compound	functional	remark	harmonic Gibbs free energy of adsorption at 10 Pa and 200 °C [eV]	harmonic Gibbs free energy of adsorption at 10 Pa and 300 °C [eV]	harmonic Gibbs free energy of adsorption at 10 Pa and 400 °C [eV]
BH₂Br on Mo(110)	optB88-vdW//rev-vdW-DF2	the same calculation in rev-vdW-DF2 missed its lab check on binding energies; some starts fell apart, so it may be short-lived	-1.54	-1.27	-1.01